DFT results

When AgCo4 in I4/m is calculated with PET-OMat-S (machine-learned potential), the V/N is 12 Å³/atom.

When In4TeS3 in C2/m (Cm order with 0% unlike pairs) is calculated with PET-MAD-S 1.6 (machine-learned potential), the V/N is 27 Å³/atom.